{"formula": "orthorhombic AgAuGaY", "sg": "Imm2, orthorhombic", "xc": "PBEsol", "mean density of states in a window of roughly ±0.4 eV centred on E_F [states/eV per atom]": 0.365, "largest normal-mode wavenumber at the simulation cell's Brillouin-zone center [cm-1]": 182.6}
{"formula": "monoclinic Ag3CdPt6", "sg": "Pm, monoclinic", "xc": "WC", "mean density of states in a window of roughly ±0.4 eV centred on E_F [states/eV per atom]": 0.705}
{"formula": "rhombohedral Fe3Zn", "sg": "R-3m, rhombohedral", "xc": "HSE06", "mean density of states in a window of roughly ±0.4 eV centred on E_F [states/eV per atom]": 0.416, "spin polarisation near the Fermi level [%]": -48.14, "maximum atom-resolved spin moment [μB]": 3.073}
{"formula": "orthorhombic MoSe3", "sg": "Imma, orthorhombic", "xc": "LDA", "mean density of states in a window of roughly ±0.4 eV centred on E_F [states/eV per atom]": 0.634, "largest normal-mode wavenumber at the simulation cell's Brillouin-zone center [cm-1]": 290.3}
{"formula": "orthorhombic LiNa2O9", "sg": "Imm2, orthorhombic", "xc": "r2SCAN", "mean density of states in a window of roughly ±0.4 eV centred on E_F [states/eV per atom]": 0.261, "largest normal-mode wavenumber at the simulation cell's Brillouin-zone center [cm-1]": 1098, "enthalpy of mixing ΔH_mix from the Imm2 end members LiO3 and NaO3 [meV/atom]": -3.533}
{"formula": "Ti7MnGe4", "sg": "C2/m", "case": "+1.6% biaxial strain in the (001) plane, other dimensions held", "xc": "OFR2", "mean density of states in a window of roughly ±0.4 eV centred on E_F [states/eV per atom]": 0.744}
{"formula": "monoclinic Te4TiZr", "sg": "P2/m, monoclinic", "xc": "HSE06+D3(BJ)", "mean density of states in a window of roughly ±0.4 eV centred on E_F [states/eV per atom]": 0.273}
{"formula": "tetragonal Fe3NiZr8", "sg": "P422, tetragonal", "xc": "HSEsol", "mean density of states in a window of roughly ±0.4 eV centred on E_F [states/eV per atom]": 0.631}
{"formula": "tetragonal Pt2RhYZr2", "sg": "I4mm, tetragonal", "xc": "LDA", "mean density of states in a window of roughly ±0.4 eV centred on E_F [states/eV per atom]": 0.812}
{"formula": "tetragonal AlCrCu", "sg": "P4/nmm, tetragonal", "xc": "AM05", "mean density of states in a window of roughly ±0.4 eV centred on E_F [states/eV per atom]": 0.475}
{"formula": "Sc2CdGa", "sg": "Immm", "xc": "PBEsol", "mean density of states in a window of roughly ±0.4 eV centred on E_F [states/eV per atom]": 0.713}
{"formula": "monoclinic Fe2O7Sb2", "sg": "C2/m, monoclinic", "case": "on the lattice of Fe2As2O7", "xc": "rev-vdW-DF2", "mean density of states in a window of roughly ±0.4 eV centred on E_F [states/eV per atom]": 0.531, "spin polarisation near the Fermi level [%]": -88.79, "maximum atom-resolved spin moment [μB]": 3.614}
{"formula": "orthorhombic Mo3Nb2", "sg": "Fmmm, orthorhombic", "xc": "LDA", "mean density of states in a window of roughly ±0.4 eV centred on E_F [states/eV per atom]": 0.567}
{"formula": "Mg2HfTiAg8", "sg": "Immm", "xc": "PBEsol", "mean density of states in a window of roughly ±0.4 eV centred on E_F [states/eV per atom]": 0.424, "arithmetic mean of the Voigt and Reuss shear moduli [GPa]": 30.92, "Hill-averaged Young's modulus [GPa]": 84.95, "largest normal-mode wavenumber at the simulation cell's Brillouin-zone center [cm-1]": 249.2, "enthalpy of mixing ΔH_mix from the Cmmm end members MgTiAg4 and MgHfAg4 [meV/atom]": 0.910, "ν_H": 0.374}
{"formula": "trigonal Al5As6In", "sg": "P-31m, trigonal", "case": "-3% uniaxial strain along [1-100]", "xc": "SCAN", "mean density of states in a window of roughly ±0.4 eV centred on E_F [states/eV per atom]": 0.264}
{"formula": "trigonal STe3V2", "sg": "P-3m1, trigonal", "xc": "optPBE-vdW", "mean density of states in a window of roughly ±0.4 eV centred on E_F [states/eV per atom]": 0.600, "spin polarisation near the Fermi level [%]": -5.47, "maximum atom-resolved spin moment [μB]": 0.962}